1. high-pressure delta-V$_{2}$O$_{5}$, Rh substituting for vanadium, 12.5% Rh substitution: GGA-PBEsol net spin moment of the cell 2 μB, largest spin moment on one atom 0.697 μB
2. Al$_{7}$P$_{6}$As (Imm2), Mg substituting for Al (site 1 of 4), 1 out of 14: r²SCAN+D3(BJ)-ATM (remark: doubtful: the moment doesn't fit the electron count, so bands are partly filled on this k-mesh) net spin moment of the cell 0.630 μB, largest spin moment on one atom 0.096 μB
3. GeSe2 (I-42d), Pt substituting for Ge, 1 in 16: r²SCAN+D3(BJ)-ATM net spin moment of the cell 2 μB, largest spin moment on one atom 0.504 μB
4. SnGeS$_{2}$Se$_{2}$ (P2$_{1}$/m), In substituting for Sn, 1 out of 4: rVV10 (remark: doubtful: the moment doesn't fit the electron count, so bands are partly filled on this k-mesh) net spin moment of the cell 0.778 μB, largest spin moment on one atom 0.183 μB
5. Mg$_{7}$NiO$_{8}$ (P4/mmm), neutral vacancy on the O sublattice (site 3 of 4), cell size N$_{atoms}$ = 32: BLYP+U net spin moment of the cell 4 μB, largest spin moment on one atom 1.727 μB
6. wolframite NiWO$_{4}$, Se substituting for O (next to 1 Ni and 2 W), 1 out of 16: optPBE-vdW (remark: not the ground state) net spin moment of the cell 8 μB, largest spin moment on one atom 1.559 μB
7. stannite Cu$_{2}$ZnSnS$_{4}$, Mn substituting for Cu, 25% Mn substitution: AK13 (remark: doubtful: the moment doesn't fit the electron count, so bands are partly filled on this k-mesh) net spin moment of the cell 4.204 μB, largest spin moment on one atom 4.387 μB
8. Ca$_{2}$NI (P6$_{3}$/mmc), neutral vacancy on the I sublattice, cell size N$_{atoms}$ = 32: DFT-LDA (remark: doubtful) net spin moment of the cell 0.000 μB, largest spin moment on one atom 0.000 μB
9. LiLuS$_{2}$ (R-3m), P substituting for S, 1 out of 14: PBEsol+D3 net spin moment of the cell 0.993 μB, largest spin moment on one atom 0.514 μB
10. InGa$_{4}$Al$_{3}$N$_{8}$ (Cm), Mg substituting for Al (site 3 of 3), 1 out of 9: DD-r²SCANH (remark: doubtful) net spin moment of the cell 0.250 μB, largest spin moment on one atom 0.097 μB
11. CaGa4O7 (C2/c), Be substituting for Ga (site 2 of 2), 1 in 8: MS-PBEl net spin moment of the cell 1 μB, largest spin moment on one atom 0.198 μB
12. WMoS$_{3}$Se (P-6m2), vanadium substituting for W (site 2 of 2), 1 out of 6: GGA-PBEsol (remark: doubtful) net spin moment of the cell 0.187 μB, largest spin moment on one atom 0.091 μB